At the RPBE//r2SCAN+rVV10 level, a neutral Sc atom on Al's site in clean AlN(0001)-2×2 with Al adatoms (1.00 nm² cell) (remark: r2SCAN+rVV10 missed its lab check) shows an adatom-bearing-site surface segregation energy relative to the fifth atomic layer (negative if favorable) of -0.47 eV, an energy change on moving the solute from the fifth atomic layer to a threefold top-layer site (negative if favourable) of -1.66 eV and a segregation energy E_seg in the third atomic layer relative to the fifth (negative if favourable) of -0.07 eV.